Calculated properties

| Crystal | Case | Method | Remark | log10 of the forward rate constant from the adsorbed state (s⁻¹) at 250 °C |
|---|---|---|---|---|
| amorphous SiO2 with 4.1 OH per nm² | reaction [C4H12NSi]* + Mo(cht)(CO)3 → [C4H12NSi]Mo(cht)(CO)2* + CO (Mo(cht)(CO)3 = tricarbonyl(cycloheptatriene)molybdenum) at a full inhibitor layer of bis(dimethylamino)dimethylsilane (bound by SiMe2(NMe2)2 + H* → SiC4H12N* + C2H7N; 2.1 per nm²), less one molecule per cell,, 1.45 nm² cell, gas at 10 Pa | transition-state theory on rev-vdW-DF2//r2SCAN+rVV10 | not checked against measurements; a lower path may exist; from a constrained structure, not a true saddle; one patch of a glass that a learned potential made; the constraint may raise the top; the reference layer relaxed to a lower form; the slab has a lower form; with estimated vibrations | -6.5 |